Computed values

r2SCAN+rVV10 run on perovskite SrTiO₃ supercell of 4 formula units with 1 Sr removed and 2 H added interstitially, lowest arrangement found, stress-free, space group Cm (remark: not checked against measurements) finished: O character of the VBM = 0.98, Ti contribution to the conduction band minimum = 0.93, O contribution to the conduction band minimum = 0.06
r2SCAN+rVV10 run on perovskite-phase CaTiO₃, (001) film at +3% biaxial strain, space group Pmn21 (remark: not checked against measurements) finished: O character of the VBM = 0.96, Ti contribution to the conduction band minimum = 0.90, O contribution to the conduction band minimum = 0.09
r2SCAN+rVV10 run on perovskite-phase PbTiO₃, (001) film at -2% biaxial strain, space group P4mm (remark: not checked against measurements) finished: O character of the VBM = 0.66, Pb character of the VBM = 0.33, Ti contribution to the conduction band minimum = 0.98
r2SCAN+rVV10 run on B1 MgO, (111) film at 0% biaxial strain, space group Fm-3m (remark: not checked against measurements) finished: O character of the VBM = 0.98, O contribution to the conduction band minimum = 0.51, Mg contribution to the conduction band minimum = 0.49
r2SCAN+rVV10 run on anatase TiO₂ co-doped with 1 Er on Ti and 1 F on O sites per 8 formula units, lowest arrangement found, stress-free, space group Cmm2 (remark: not checked against measurements; 4f levels left out) finished: O character of the VBM = 0.94, Ti contribution to the conduction band minimum = 0.98
r2SCAN+rVV10 run on rutile TiO2 with 1 Sn for Ti in 8 formula units, (001) film at +2% biaxial strain, space group P1 (remark: not checked against measurements) finished: O character of the VBM = 0.97, Ti contribution to the conduction band minimum = 0.92, O contribution to the conduction band minimum = 0.06
r2SCAN+rVV10 run on TiO₂ (rutile), (100) film at -3% biaxial strain, space group Pnnm (remark: not checked against measurements) finished: O character of the VBM = 0.92, Ti character of the VBM = 0.08, Ti contribution to the conduction band minimum = 0.95, O contribution to the conduction band minimum = 0.05
r2SCAN+rVV10 run on a (111) superlattice of perovskite SrTiO3 and CaTiO3, 2 and 2 cation planes in turn, stress-free, space group P1 (remark: not checked against measurements) finished: O character of the VBM = 0.96, Ti contribution to the conduction band minimum = 0.94
r2SCAN+rVV10 run on Ruddlesden-Popper-type Ba₃Ti₂O₇, stress-free, space group Fmm2 (remark: not checked against measurements) finished: O character of the VBM = 0.98, Ti contribution to the conduction band minimum = 0.90, O contribution to the conduction band minimum = 0.08
r2SCAN+rVV10 run on Dy-doped, O-deficient anatase TiO₂ (2 Dy_Ti + 1 V_O in 16 f.u.), lowest arrangement found, stress-free, space group P1 (remark: not checked against measurements; the anatase cell is probably only metastable; 4f levels left out) finished: O character of the VBM = 0.95, Ti contribution to the conduction band minimum = 0.96
r2SCAN+rVV10 run on Ruddlesden-Popper-type Ca₂ZrO₄, (001) film at -2% biaxial strain, space group Pbca (remark: not checked against measurements) finished: O character of the VBM = 0.94, Ca character of the VBM = 0.05, Zr contribution to the conduction band minimum = 0.75, Ca contribution to the conduction band minimum = 0.18, O contribution to the conduction band minimum = 0.07
r2SCAN+rVV10 run on a (111) superlattice of perovskite SrTiO3 and LaScO3, 1 and 1 cation planes in turn, stress-free, space group Pc (remark: not checked against measurements) finished: O character of the VBM = 0.95, Ti contribution to the conduction band minimum = 0.73, Sc contribution to the conduction band minimum = 0.13, La contribution to the conduction band minimum = 0.06, O contribution to the conduction band minimum = 0.06
r2SCAN+rVV10 run on Al-doped, O-deficient anatase TiO₂ (2 Al_Ti + 1 V_O in 8 f.u.), lowest arrangement found, (001) film at +2% biaxial strain, space group P-1 (remark: not checked against measurements) finished: O character of the VBM = 0.95, Ti character of the VBM = 0.05, Ti contribution to the conduction band minimum = 0.96
r2SCAN+rVV10 run on Ti-site-substituted SrTiO₃ in the perovskite structure (1 Hf per 4 f.u.), (111) film clamped to the lattice of SrRuO3, space group P1 (remark: not checked against measurements; for one orientation of the dopants) finished: O character of the VBM = 0.98, Ti contribution to the conduction band minimum = 0.95
r2SCAN+rVV10 run on rutile-structured TiO₂ with Ti-site Hf substitution (1 in 8 f.u.), (001) film at 0% biaxial strain, space group C2/m (remark: not checked against measurements) finished: O character of the VBM = 0.98, Ti contribution to the conduction band minimum = 0.95
r2SCAN+rVV10 run on NaCl-type MgO with 2 Be substituted for Mg per 16 formula units, one quasi-random cell, (111) film at +1% biaxial strain, space group P1 (remark: not checked against measurements) finished: O character of the VBM = 0.97, O contribution to the conduction band minimum = 0.50, Mg contribution to the conduction band minimum = 0.40, Be contribution to the conduction band minimum = 0.10